| crystal | symmetry | case | theory | nearest-neighbor W-Si distance (charge state 0) [Å] | off-centre displacement of the W atom at charge 0 [Å] |
|---|---|---|---|---|---|
| 3C-SiC | F-43m | W on C's site | DD-RSH-CAM | 2.23 | 1.06 |